Formula; Space group; Case; Theory; Remark; Cleaving energy [J m-2]
BiSbTe3; P21/m; sheet, 2 layers; PBE+D3(BJ); -; 0.45
SnCuO2; P4mm; sheet, 2 layers; PBE+D3(BJ); doubtful; 0.45
1T-titanium diselenide; -; two-dimensional crystal, 2 layers; PBE+D3(BJ); -; 0.59
antimony telluride; Pnma; two-dimensional crystal, 1 layer; revPBE+D3(BJ); -; 0.77